Calculated properties

clean m-HfO₂(1̄11), Cl atom (in Cl3Ti; bonded to Ti, and to 2 Hf of the surface) of the adsorbed product of the step TiCl3* → TiCl2* + Cl* (earlier: TiCl4 dissociates at its bond to Cl), θ = 0.76 nm⁻²
functional: PBEsol ΔSCF on r2SCAN+rVV10 geometries
remark: not checked against measurements; the product may have lower forms
core-level Cl 2p3/2 binding-energy shift (relative to Cl bonded to Ti in gaseous TiCl4): -2.22 eV